First-principles data

rev-vdW-DF2 gives splitting of chemisorbed CH<sub>3</sub>CH into adsorbed CH<sub>2</sub>CH and a hydrogen adatom on Si-terminated WSi<sub>2</sub>(112) with the tetragonal structure (remark: this method missed its lab check; the surface itself rearranges) a forward activation barrier from the adsorbed reactant of 1.13 eV.

r2SCAN+rVV10 gives a C atom (bonded to 3 H and Si; one of 3 alike) of intact adsorbed trimethyl(pyrrolidino)silane on monoclinic HfO<sub>2</sub>(-111) hydroxylated to 2.3 bridged and 2.3 terminal OH groups/nm² (at a coverage of 0.76/nm²) a bond length d(C-H) of 1.09 angstrom, a bond length d(C-Si) of 1.87 angstrom and a height z (z = 0 at the top heavy atom of the adsorbate-free surface) of 1.4 angstrom.

RPBE//rev-vdW-DF2 gives the loss of one O atom from adsorbed HCHO to the Mo(111) surface, leaving CH<sub>2</sub>* and O* a forward activation barrier from the adsorbed reactant of 0.59 eV and an apparent activation energy relative to the gas-phase reactant of -0.90 eV.

optB88-vdW//rev-vdW-DF2 gives the reaction Ir(EtCp)* → Ir* + (EtCp)* on Ir(111) (remark: this method puts whole depositions too far uphill) a reaction energy with each species adsorbed separately of 0.77 eV.

r2SCAN-D4//ωB97X-D3(BJ) predicts that the gas-phase dissociation SiMe2(NMe2) → SiMe2 + NMe2 (remark: not checked against measurements) has a bond dissociation energy D_0 of 2.98 eV.

ωB97M-V//ωB97X-D3(BJ) predicts that the gas-phase dissociative electron attachment e⁻ + Ir(CO)3(NO) → Ir(CO)2(NO)⁻ + CO (remark: not checked against measurements) has a thermochemical threshold E<sub>th</sub>(0 K) of -0.89 eV.

transition-state theory on r2SCAN+rVV10 gives the reaction Mo(NMe2)3* + H2 → MoH(NMe2)2* + HNMe2 on amorphous Si3N4 with 4.3 NH2 and 4.3 NH per nm², carrying the product of N-H* + Mo(NMe2)4 → N-Mo(NMe2)3* + HNMe2 (1.16 nm² supercell, gas pressure 10 Pa) (remark: not checked against measurements; a structure isn't fully relaxed; its edge-sharing tetrahedra may be unusually reactive; one patch of a glass that a learned potential made; the reference surface relaxed to a lower form; the slab has a lower form) a log k<sub>b</sub> (base 10, backward reaction, s⁻¹) at 250 °C of 9.7.

scalar-relativistic ωB97M-V predicts that an isolated neutral Pd–Hg atom pair (lowest-energy state found, zero impact parameter, as a function of c.m. collision energy) (remark: not checked against measurements) has a distance of closest approach at 1 eV of 2.140 angstrom, a distance of closest approach at 3 eV of 1.998 angstrom, a distance of closest approach at 10 eV of 1.780 angstrom, a distance of closest approach at 30 eV of 1.543 angstrom, a distance of closest approach at 100 eV of 1.258 angstrom and a distance of closest approach at 300 eV of 0.998 angstrom.

ωB97M-V//ωB97X-D3(BJ) predicts that the gas-phase dissociation SnHEt2⁻ → SnEt2 + H⁻ (remark: not checked against measurements) has a dissociation energy (T = 0 K) of 2.89 eV.

detailed balance with unit sticking on optB88-vdW//rev-vdW-DF2 predicts that Al(CH<sub>3</sub>)<sub>2</sub>Cl on Al/Sc-terminated Al<sub>3</sub>Sc(111) (remark: the same calculation in rev-vdW-DF2 missed its lab check on binding energies; some starts fell apart, so it may be short-lived) has a log10(k<sub>d</sub>/s⁻¹) for desorption at 200 °C of 2.3, a log10(k<sub>d</sub>/s⁻¹) for desorption at 300 °C of 4.9 and a log10(k<sub>d</sub>/s⁻¹) for desorption at 400 °C of 6.6.

r2SCAN with semicore states gives an In atom (bonded to 6 O at 2.02 to 2.52 Å) in amorphous indium gallium zinc oxide with an atomic ratio of In:Ga:Zn = 3:1:2 (no defects, quench #1) (remark: such values missed their lab check, which had only other elements; a learned potential made the glass) a ¹¹⁵In C_Q of -256 MHz.

DFT (LDA) predicts that NbOI<sub>2</sub>-type monolayer NbOI<sub>2</sub> (under -2% biaxial strain, relaxed from a polar initial structure) (remark: the same calculation in r2SCAN+rVV10 missed its lab check; it has no polar well) has a polar displacement of the metals along the metal-oxygen chain axis of 0.000 Å.

ωB97M-V/SMD//B3LYP-D4 predicts that the aqueous oxidation of the Ge-Si bond of Ge(OH)2F-SiH3 (a cluster model of SiGe) by HO2⁻ (3 further explicit waters, etchant at 1 mol/L, multistep oxidation) (remark: this method missed its lab check) has a reactant complex (RC) electronic energy relative to infinitely separated reactants of -67.0 kJ mol⁻¹, an electronic energy change from the separated reactants to the first intermediate (adduct) of -95.8 kJ mol⁻¹, an electronic energy of the second transition state relative to the separated reactants (Si-O forms and Ge-O breaks) of -63.0 kJ/mol, an electronic energy of the second intermediate relative to the separated reactants (with the bond whole) of -79.9 kJ/mol, an electronic energy change from the separated reactants to transition state 3 (Ge-Si bond dissociation) of -76.7 kJ mol⁻¹ and an electronic energy of the third intermediate relative to the separated reactants (with the bond broken and nothing in its place) of -151.2 kJ/mol.

RPBE on r2SCAN geometries predicts that vacancy-mediated Ru diffusion in zirconium monocarbide (Fm-3m, No. 225) (substitutional on the Zr site, paired with V_Zr) (remark: the same calculation in r2SCAN missed its lab check; a lower resting form isn't counted; a lower path may be missing) has a diffusion activation energy at constant vacancy concentration of 2.41 eV.

HSE06 on r2SCAN+rVV10 geometries predicts that polar orthorhombic (Pca21) Hf0.5Zr0.5O2 with Sr on 3.12% of the cation sites and compensating vacancies on 1.56% of the O sites ((001) film at 0% biaxial strain, one quasi-random Zr16Hf15SrO63 cell) (remark: not checked against measurements) has a calculated band gap (counting any defect levels) of 5.2 eV.

r2SCAN-D4//PBE0-D3(BJ) predicts that the gas-phase reaction Mg(NEtMe)2 → Mg(NEtMe) + NEtMe (remark: not checked against measurements) has a bond dissociation enthalpy at 298 K of 263.7 kJ mol⁻¹.